Simulation summary

| formula | space group | system | method | remark | result | experiment |
|---|---|---|---|---|---|---|
| AlH3 | Pnnm | (010) surface, 11.0 Å film | DFT-r2SCAN | - | VBM depth below vacuum 6.6 eV | - |
| YScB2O6 | R-3 | - | DFT-PBE | - | a-axis lattice constant 4.893 Å; lattice parameter c 16.07 Å | - |
| AlKF₄ | No. 127 | - | DFT-PBEsol | - | orientationally averaged electronic relative permittivity ε_r,∞ 2.012; mean long-wavelength refractive index 1.418; birefringence Δn (n_e − n_o) -0.012 | - |
| K₂ClBr | No. 166 | (11-20) slab, thickness t = 6.8 Å | PBE+D3(BJ) | doubtful: it includes the strain energy of another functional's geometry | specific surface energy 0.4 J/m² | - |
| ZrHfO₄ | No. 12 | (100) slab, thickness t = 11.8 Å | DFT-PBEsol | doubtful: it includes the strain energy of another functional's geometry | specific surface energy 1.2 J/m² | - |
| B₂NP | No. 156 | neutral vacant phosphorus site (Va_P), relative to the pure elements, supercell of 36 atoms | DFT (LDA) | doubtful: it includes the strain energy of another functional's geometry | formation energy 3.4 eV | - |
| trigonal Te | No. 154 | neutral vacancy (Va_Te), referenced to the elemental phases, 27 atoms per supercell, biaxial ε_∥ = +1.6% in (0001) | rev-vdW-DF2 | doubtful | formation energy 1.2 eV | Te (P3121): vacancy formation energy = 0.8 eV (single crystal, approximate, from quenched-in acceptor concentration attributed to vacancies, quenching) |
| HfSr₂O₄ | No. 55 | (010) slab, thickness t = 10.3 Å | PBE0@PBE | - | calculated E_g 5.1 eV | - |
| RuZrCa₂O₆ | No. 87 | - | DFT-PBEsol | - | formation energy per atom -2.6 eV per atom | - |
| alpha-Ti | - | neutral carbon interstitial (Cᵢ), relative to the pure elements, supercell of 36 atoms | MACE-MPA-0 (machine-learned potential) | - | formation energy -1.6 eV | - |
| HfZrTiSiO8 | P2 | - | DFT-PBE | doubtful | directionally averaged hole effective mass (harmonic mean) 2.956 m0 | - |
| In₅N₂P₃ | No. 44 | - | PET-OMAD-S (machine-learned potential) | without LO-TO splitting | top zone-centre optical mode 490 1/cm | - |
| PdAuSn6Bi2 | P2 | (001) surface, 17.6 Å film | DFT (LDA) | doubtful: it includes the strain energy of another functional's geometry | specific surface energy 0.6 J/m² | - |
| VWN2 | Pmm2 | Nb substituting for V, 1 in 8 | DFT-PBEsol | - | a-axis lattice constant 2.755 Å; unit-cell edge length b 2.811 Å; lattice parameter c 4.849 Å; avg. dopant–NN distance (6 neighbors) 2.154 Å; volumetric strain based on volume per atom 1.587 % | - |
| InS | No. 194 | sheet, 3-layer-thick film | HSE06@PBE | - | electron affinity χ 4.6 eV | - |
| Al₂InAs₃ | No. 156 | (11-20) slab, thickness t = 4.1 Å | HSE06@PBE | - | calculated E_g (direct) 2.651 eV | - |
| HfVS₄ | No. 10 | - | DFT (LDA) | - | magnetic moment per atom 0.0 μB per atom | - |
| SrFI | No. 129 | sheet, 2-layer-thick film | PBE+D3(BJ) | - | VBM depth below vacuum 6.7 eV | - |
| chalcopyrite InLiTe₂ | No. 122 | - | DFT-PBE | - | a-axis lattice constant 6.525 Å; lattice parameter c 12.80 Å | a = 6.398, c = 12.46 Å (chalcopyrite) |
| rock-salt ZnO | - | - | HSE03 | - | calculated E_g 2.5 eV | ZnO (phase not stated): band gap = 3.4 eV (bulk, experimental value) |
| Al₂Zn₂Pt₇Pd₅ | No. 121 | - | DFT-r2SCAN | - | calculated E_g 0.0 eV | - |
| NbZrF₆ | No. 225 | - | DFT-r2SCAN | - | a-axis lattice constant 8.313 Å | - |
| Ge₃Sn₂SiN₈ | No. 6 | - | PBEsol+D3 | - | ΔE_mix vs. Pm Ge₃Si₃N₈ and Pm Ge₃Sn₃N₈ 17.43 meV atom⁻¹ | - |
| kesterite Cu2ZnSnSe4 | I-4 | neutral Cu vacancy (site 1 of 2), 32-atom cell | AM05 | - | calculated electronic gap between occupied and empty levels 0.000 eV | - |